We ran DD-RSH-CAM on substitutional Ru on the Ga site (RuGa) in luzonite-type Ga0.75Al0.25As (ordered alloy) and found that its Ru–As nearest-neighbour bond length for charge -2 is 2.44 Å and its Ru dopant offset from the lattice site at q = -2 is 0.00 Å.